At the r²SCAN level, the (100) surface of ScTaGa (space group P4/nmm) (9.7 Å film) shows a calculated electronic band gap of 0.00 eV.
According to r²SCAN, the lanthanum palladium antimonide LaPdSb₂ (space group P4/nmm, no. 129) has a calculated electronic band gap of 0.00 eV.
At the HISS level, the (010) surface of Cs2AgVS4 (space group Fddd) (10.5 Å film) shows a calculated electronic band gap of 2.08 eV.
According to HSE03, the (110) surface of CoNi2Sn4 (space group C2/m) (3.8 Å film) has a calculated electronic band gap of 0.00 eV.